Computed values

Calculations on Sc-doped wurtzite AlN with Sc on 4.17% of cation sites (zero pressure, one Al46Sc2N48 SQS) with PBEsol yield an a lattice parameter of 3.131 Å and a lattice constant c of 4.991 Å.